Simulation summary

Formula	Space group	Case	experimental value	Functional	Remark	Result
ScLiO2	P63/mmc	-	-	DFT (PBEsol)	doubtful: two programs disagree under PBEsol	lowest optical phonon at the zone centre (negative if imaginary) -134.2 cm⁻¹
Mn<sub>3</sub>SnGe<sub>2</sub>	P6/mmm	-	-	DFT-LDA	-	lowest optical phonon at the zone centre (negative if imaginary) 100.6 cm⁻¹
CH<sub>3</sub>N<sub>3</sub>O<sub>2</sub>S	P-1	external pressure of 1.5 GPa	-	r²SCAN+D3(BJ)	-	lowest optical phonon at the zone centre (negative if imaginary) 53.82 cm⁻¹
LiMgAl<sub>4</sub>	F-43m	-	-	MACE-MPA-0 (machine-learned potential)	-	lowest optical phonon at the zone centre (negative if imaginary) 107.3 cm⁻¹
Sc<sub>4</sub>As<sub>3</sub>P	Pm-3m	-	-	DFT (PBEsol)	-	lowest optical phonon at the zone centre (negative if imaginary) 110.2 cm⁻¹
AsCl3	R-3	at 6 GPa	-	rev-vdW-DF2	-	lowest optical phonon at the zone centre (negative if imaginary) 66.85 cm⁻¹
Mn<sub>2</sub>FeCo<sub>4</sub>Ni<sub>5</sub>	Pmm2	-	-	MEAM (force field)	-	lowest optical phonon at the zone centre (negative if imaginary) 98.17 cm⁻¹
Ag<sub>2</sub>HgSiS<sub>3</sub>Se	Cm	-	-	r2SCAN meta-GGA	-	lowest optical phonon at the zone centre (negative if imaginary) 18.99 cm⁻¹
Ag<sub>3</sub>In<sub>2</sub>	P-3m1	-	-	DFT (PBEsol)	-	lowest optical phonon at the zone centre (negative if imaginary) 55.31 cm⁻¹
MgCd<sub>2</sub>HgS<sub>4</sub>	I-42m	-	-	MACE-MPA-0 (machine-learned potential)	-	lowest optical phonon at the zone centre (negative if imaginary) 42.18 cm⁻¹
CO2	P21/c	-	CO2 (solid, Pa-3): refractive index = 1.41 (at 589 nm)	r2SCAN meta-GGA	-	lowest optical phonon at the zone centre (negative if imaginary) 65.72 cm⁻¹; mean electronic relative permittivity 2.873; long-wavelength refractive index (mean over directions) 1.695
Ru<sub>7</sub>Co<sub>3</sub>	P-6m2	-	-	PET-OMat-S (machine-learned potential)	-	lowest optical phonon at the zone centre (negative if imaginary) 52.26 cm⁻¹
Ce4Pt3AuIn2	Amm2	-	-	PET-OMat-S (machine-learned potential)	-	lowest optical phonon at the zone centre (negative if imaginary) 50.78 cm⁻¹
TaCu	P4/nmm	-	-	DFT-LDA	-	lowest optical phonon at the zone centre (negative if imaginary) 90.84 cm⁻¹
γ-zirconium monohydride	-	-	-	DFT (PBEsol)	-	lowest optical phonon at the zone centre (negative if imaginary) 144.4 cm⁻¹
ScBiTe	P4/nmm	-	-	PET-OMAD-S (machine-learned potential)	-	lowest optical phonon at the zone centre (negative if imaginary) 33.46 cm⁻¹
RuCo<sub>6</sub>Ni	P4/mmm	-	-	SevenNet-0 (machine-learned potential)	-	lowest optical phonon at the zone centre (negative if imaginary) 99.41 cm⁻¹
plutonium dodecaboride	Fm-3m	-	-	PET-OMat-S (machine-learned potential)	-	lowest optical phonon at the zone centre (negative if imaginary) 233.3 cm⁻¹
Hf<sub>2</sub>Re<sub>3</sub>Fe	R-3m	-	-	SevenNet-l3i5 (machine-learned potential)	-	lowest optical phonon at the zone centre (negative if imaginary) 54.09 cm⁻¹
Sr<sub>2</sub>Mg<sub>2</sub>ZnIn<sub>3</sub>Si<sub>4</sub>	Cm	-	-	DFT (PBEsol)	-	lowest optical phonon at the zone centre (negative if imaginary) 55.31 cm⁻¹
Zr<sub>5</sub>Sb	Cmmm	-	-	MACE-MPA-0 (machine-learned potential)	doubtful: it relaxed to a cell whose proportions differ from the given one's by over 8%	lowest optical phonon at the zone centre (negative if imaginary) 48.54 cm⁻¹
SiSn	P63mc	+1% biaxial strain in the (0001) plane	-	GFN1-xTB (tight binding)	-	lowest optical phonon at the zone centre (negative if imaginary) 26.96 cm⁻¹
CrCu<sub>3</sub>	Pm-3m	-	-	PET-OMat-S (machine-learned potential)	not the ground state	lowest optical phonon at the zone centre (negative if imaginary) 149.1 cm⁻¹
CdBAsO<sub>5</sub>	P3<sub>1</sub>21	-	-	MACE-MPA-0 (machine-learned potential)	-	lowest optical phonon at the zone centre (negative if imaginary) -117.8 cm⁻¹